First-principles data

BEEF-vdW gives AuLi [Pmma] (remark: doubtful: it relaxed to a cell whose proportions differ from the given one's by over 8%) a V/N of 16 Å3/atom.

r2SCAN meta-GGA predicts that monoclinic Mg2S3SeZn2 [C2] has a V/N of 22 Å3/atom.

DFT (PBEsol) predicts that orthorhombic Al3GaPSb3 [Amm2] has a V/N of 27 Å3/atom.

PET-OMat-S (machine-learned potential) predicts that InAl3P3As [Pmm2] has a V/N of 23 Å3/atom.